r2SCAN meta-GGA run on Ce10S19 (P42/n, #86) finished: total magnetic moment per atom = 0.3 μB per atom
r2SCAN+U run on CaCrGe2O6 (P21/c, #14) finished: total magnetic moment per atom = 0.0 μB per atom
r2SCAN meta-GGA run on Ni5RhZr2 (Pbam, #55) finished: total magnetic moment per atom = 0.0 μB per atom
r2SCAN+U run on Cu3V2F12·12H2O (P-1) finished: total magnetic moment per atom = 0.0 μB per atom
r2SCAN meta-GGA run on AuMnPd14 (P4/mmm, #123) finished: total magnetic moment per atom = 0.6 μB per atom
r2SCAN meta-GGA run on AlGaPd2Ti2 (P-6m2, #187) finished: total magnetic moment per atom = 0.0 μB per atom
r2SCAN meta-GGA run on MnCo3Sb12 (R-3) finished: total magnetic moment per atom = 0.1 μB per atom
r2SCAN meta-GGA run on EuCu2Sn2 (C2/m) finished: total magnetic moment per atom = 0.0 μB per atom
r2SCAN meta-GGA run on FePTi (Pnma, #62) finished: total magnetic moment per atom = 0.0 μB per atom
r2SCAN meta-GGA run on BaCa4Mg (P4/mmm, #123) finished: total magnetic moment per atom = 0.0 μB per atom
r2SCAN+rVV10 run on Cl6In2Np (P42/mnm, #136) finished: total magnetic moment per atom = 0.0 μB per atom
r2SCAN meta-GGA run on BCuF5 (C2/c, #15) finished: total magnetic moment per atom = 0.0 μB per atom